Calculated properties

When Pd_Pt (site 2 of 4) in tetragonal Hf2Pt9Zn (P4/mmm, #123) (1 of 18 replaced) is calculated with DFT-PBEsol, the DOS within ~0.4 eV of EF is 0.507 states/eV per atom.
We ran DFT (LDA) on the (110) cubic TiVCrMn surface (F-43m, #216) (film thickness 4.1 Å) and found that its work function Φ is 4.60 eV.
We ran DFT-PBEsol on B_O (site 2 of 3) in monoclinic WAlO4 (C2/m, #12) (1 of 24 replaced) and found that its net spin magnetic moment per cell is 1 Bohr magnetons and its maximum local spin moment is 0.206 Bohr magnetons.
When a neutral P vacancy in AuGeP2 (I-42d) (32-atom cell, from the pure elements) is calculated with DFT-HSE06 (remark: doubtful: it includes the strain energy of another functional's geometry), the defect formation enthalpy ΔHf is 1.17 eV.
We ran r²SCAN+D3(BJ) on the (001) cubic Al12Si surface (Im-3, #204) (film thickness 3.8 Å) (remark: doubtful) and found that its DOS within ~0.2 eV of EF is 0.593 states/eV per atom.
We ran rev-vdW-DF2 on orthorhombic NiSi (Pmmn, #59) and found that its DOS within ~0.4 eV of EF is 0.285 states/eV per atom.
We ran DFT (LDA) on Au_Pt in tetragonal Rb3PtH5 (P4/mbm, #127) (1 of 4 replaced) (remark: doubtful: the moment doesn't fit the electron count, so bands are partly filled on this k-mesh) and found that its calculated maximum gap around the Fermi energy is 2.084 eV and its calculated energy gap between occupied and unoccupied states is 0.000 eV.
We ran SCAN+rVV10 on a neutral Te-on-Mg antisite in MgGa2Te4 (R-3m) (28-atom cell, from the pure elements) (remark: doubtful: it includes the strain energy of another functional's geometry) and found that its defect formation enthalpy ΔHf is 3.11 eV.